Calculated properties

Crystal; Space group; Case; Method; Result
ScAuGa; P-62m; Zn substituting for Ga, 11.1% Zn; r2SCAN meta-GGA; "lattice constant a 7.325 Å; c lattice constant 3.512 Å; mean distance between the dopant and its 4 nearest neighbours 2.680 Å; atomic volume change ΔΩ/Ω_0 -0.295 %"
thortveitite-type Sc2Si2O7; -; H on the O site (site 3 of 3), site fraction 1/21; r2SCAN meta-GGA; "lattice constant a 6.607 Å; b-axis length 8.470 Å; c lattice constant 4.699 Å; average distance from the dopant site to its nearest neighbor 1.501 Å; atomic volume change ΔΩ/Ω_0 1.196 %"
Y6PSe3S2; C2/m, monoclinic; -; r2SCAN meta-GGA; "lattice constant a 6.909 Å; b-axis length 11.97 Å; c lattice constant 7.027 Å"
indium gallium aluminum phosphide In2GaAl3P6; Pm, monoclinic; Sn on the In site (site 2 of 2), site fraction 1/4; r2SCAN meta-GGA; "lattice constant a 6.928 Å; b-axis length 3.965 Å; c lattice constant 9.689 Å; mean distance between the dopant and its 4 nearest neighbours 2.561 Å; atomic volume change ΔΩ/Ω_0 0.343 %"